Simulation summary

Formula & Symmetry & Case & expt. & Functional & Remark & Calculated electronic band gap [eV] \\
\hline
GeHf$_2$Te$_2$ & P6$_3$/mmc & - & - & HSE06 hybrid DFT & - & 0.00 \\
In$_{15}$O$_{24}$Pb & P1 & spin-unpolarized & - & HSE06 hybrid DFT & - & 1.13 \\
Sc2Nb3Si4 & Cmcm & - & - & r2SCAN meta-GGA & - & 0.00 \\
Ge$_3$Mg$_2$O$_8$ & C2/m & - & - & HSE06 hybrid DFT & - & 5.37 \\
Cd$_5$I$_8$ & P2/m & - & - & r²SCAN+rVV10 & - & 1.58 \\
In8AsP7 & F-43m & - & - & r²SCAN+rVV10 & - & 0.92 \\
O$_6$SrTa$_2$ & P4/m & - & O6SrTa2 (phase not stated): band gap = 4.4 eV (powder) & HSE06 hybrid DFT & - & 3.97 \\
CoTc$_2$TiV$_2$ & Cmmm & - & - & r2SCAN meta-GGA & - & 0.00 \\
Cs2Ag2TiTe4 & P42/mcm & - & - & HSE06 hybrid DFT & - & 1.54 \\
Ba$_2$O$_6$ThZr & P2$_1$/c & - & - & an optimally tuned hybrid with spin-orbit coupling & - & 5.85 \\
As$_2$O$_{10}$Sr$_5$ & P2$_1$ & - & - & HSEsol & - & 4.27 \\
ordered Mg$_{1.25}$Cd$_{0.75}$HfO$_4$ & Pm & - & - & HSE06 hybrid DFT & - & 4.04 \\
GaNb$_3$O$_{13}$Ti$_2$ & P2/m & - & - & HSE06 hybrid DFT & - & 3.61 \\
CdSiTe$_3$ & I-42d & - & - & r²SCAN+rVV10 & - & 1.54 \\
BaMo$_3$O$_{18}$Sr$_8$ & P1 & - & - & r2SCAN meta-GGA & - & 2.65 \\
Al$_4$As$_6$Ga$_3$Sb & Imm2 & - & - & HSE06 hybrid DFT & - & 1.38 \\
MoO$_{12}$Sc$_6$ & R-3 & - & - & HSE06 hybrid DFT & - & 3.80 \\
Mg$_{24}$O$_{32}$PbZn$_7$ & Pm-3m & - & - & an optimally tuned hybrid with spin-orbit coupling & - & 4.55 \\
BeCaI$_4$ & P2$_1$/c & - & - & r²SCAN+rVV10 & - & 3.96 \\
AgHg3InTeS4 & P1 & - & - & r²SCAN+rVV10 & - & 0.24 \\
I$_3$KP$_2$Sr$_4$ & R-3m & - & - & HSE06 hybrid DFT & - & 2.48 \\
orthorhombic PrErO$_{3}$ (praseodymium erbium oxide) & Pnma, No. 62 & - & - & HSE06 hybrid DFT & 4f levels left out & 6.31 \\
BiSe$_3$Sr$_3$Y & I-43m & - & - & HSE06 hybrid DFT & - & 1.26 \\
O$_6$ReTa & R3 & - & - & HSE06 hybrid DFT & - & 2.73 \\